First-principles data

With harmonic transition-state theory on RPBE//rev-vdW-DF2, we obtain for SiCl2F2* dissociation to SiClF2* + Cl* on Si-terminated RhSi(011), a MnP-type structure indexed with b < a < c (remark: the reactant is unbound in this method, so this means little) a log10 of the forward rate coefficient in s⁻¹ at 200 °C of 1.7, a log10 of the forward rate coefficient in s⁻¹ at 300 °C of 3.6 and a log10 of the forward rate coefficient in s⁻¹ at 400 °C of 4.9.
Calculations on the dipolar dissociation (DD) channel e⁻ + CuFCl → Cl⁻ + [CuF]⁺ + e⁻ (gas phase) with r2SCAN-D4//ωB97X-D3(BJ) (remark: not checked against measurements; an electronic state is unsure) yield a thermochemical threshold at 0 K of 10.09 eV.